Computed values

compound, space group, system, method, remark, result
Ba₃O₉Sc₄, R3̄, -, HSE06, doubtful, harmonic mean of the directional hole effective masses 1.400 m0
C₄H₁₂Br₆O₄Ta₂, P1̄, at 1.5 GPa, r2SCAN+D3(BJ), doubtful, harmonic mean of the directional hole effective masses 3.376 m0
SnC (tin carbide), P6₃mc, -1.6% uniaxial strain along [11-20], TPSS, -, harmonic mean of the directional hole effective masses 0.180 m0
MoTe₄W, Cmm2, -, rev-vdW-DF2, doubtful, harmonic mean of the directional hole effective masses 1.682 m0
AlBIn₅N₇, R3m, -, r²SCAN, -, harmonic mean of the directional hole effective masses 0.747 m0
BaO₃Sb, C2/m, -, vdW-DF2, doubtful, harmonic mean of the directional hole effective masses 0.743 m0
Br₆Cs₂KMo, Fm3̄m, -, r2SCAN+rVV10, -, harmonic mean of the directional hole effective masses 2.608 m0; max. atomic spin moment ms 2.505 Bohr magnetons
GaIn₃P₄, Amm2, +2.25% biaxial strain in the (001) plane, PBEsol, -, harmonic mean of the directional hole effective masses 0.126 m0; E_strained − E_unstrained 6.964 meV/atom; mean in-plane stress (negative in compression) 2.043 GPa
C₉H₅N, P1̄, at 4 GPa, r2SCAN+rVV10, doubtful, harmonic mean of the directional hole effective masses 2.134 m0
C8H5ClAs4, P-1, -, rVV10, -, harmonic mean of the directional hole effective masses 1.872 m0
C₃H₃BrN₂O₃, P2₁/m, "+1% biaxial strain in the (001) plane, other dimensions held", r2SCAN+D3(BJ), doubtful, harmonic mean of the directional hole effective masses 2.916 m0
C₆H₈N₈O₈, C2/m, at 3 GPa, r2SCAN+D3(BJ), -, harmonic mean of the directional hole effective masses 1.072 m0
demicheleite-(Br) (bismuth sulfide bromide), Pnma, "+3.6% biaxial strain in the (010) plane, other dimensions held", r2SCAN+D3(BJ), doubtful, harmonic mean of the directional hole effective masses 1.315 m0
Br₄ITl₅, C2/m, +3% biaxial strain in the (001) plane, r²SCAN, -, harmonic mean of the directional hole effective masses 0.450 m0; E_strained − E_unstrained 4.275 meV/atom; mean in-plane stress (negative in compression) 0.610 GPa
C2H8CdN2O4Te2, P21/c, at 8 GPa, rVV10, -, harmonic mean of the directional hole effective masses 1.378 m0
Y2ScGaN4, Pmmm, -, r²SCAN, -, harmonic mean of the directional hole effective masses 0.365 m0
Y₂O₂Te (yttrium oxytelluride), I4/mmm, -1% biaxial strain in the (110) plane, vdW-DF-cx, -, harmonic mean of the directional hole effective masses 0.414 m0; E_strained − E_unstrained 2.338 meV/atom; mean in-plane stress (negative in compression) -1.864 GPa
Ca₂O₅Sc₂, P4/mmm, -, PBEsol, doubtful, harmonic mean of the directional hole effective masses 1.119 m0
Cd₅HgSSe₅, R3, -, r²SCAN, -, harmonic mean of the directional hole effective masses 0.233 m0
CaO₁₀SrTi₄, P1, -, PBEsol, doubtful, harmonic mean of the directional hole effective masses 3.967 m0
C₂₅H₂₃NS, C2, -, r2SCAN+D3(BJ), -, harmonic mean of the directional hole effective masses 4.481 m0
Nb₂Ru₃Sn₂, R3m, -, r²SCAN, doubtful: the gap is so narrow that the bands may be inverted, harmonic mean of the directional hole effective masses 0.980 m0
KS₂Y, R3̄m, -, r2SCAN+SOC, -, harmonic mean of the directional hole effective masses 0.623 m0
Ba₂F₈Ge, C2/m, -, PBEsol, doubtful, harmonic mean of the directional hole effective masses 2.720 m0